DFT results

With r2SCAN meta-GGA, we obtain for manganese ferrocyanide [P3̄1m, no. 162] an ab-plane effective electron mass of 3.3 m₀ and a m_e*[001] of 6.3 m₀.
Calculations on C₁₅H₈ClNO₂ [P1̄, no. 2] with r²SCAN+rVV10 yield a conduction-band effective mass of 9.20 m₀.